Calculated properties

The etch step (*O)HfF3 + HF(g) + H2O(g) → *OH + HfF4(g) + H2O(g) (HF breaking the last Hf-O back bond, with H2O as the proton's relay; once the site has reacted with 2 HF; Hf in place of the reacting Si atom; the site also has a dative bond to *OH) on single-silanol-terminated (101) surface of α-cristobalite SiO2 with a hydroxyl density of 4.9 nm⁻² (supercell cross-section 1.63 nm²) was studied in r2SCAN+rVV10 (remark: the reference surface relaxed to a lower form), where its vacuum-aligned HOMO level of the starting slab equals -8.51 eV, its vacuum-aligned LUMO level of the starting slab equals -1.92 eV, its E_HOMO − E_vac of the slab (after the step, any gaseous product desorbed) equals -7.95 eV and its position of the slab's lowest empty electronic level after the step and loss of any gaseous product (vacuum level set to zero) equals -1.38 eV.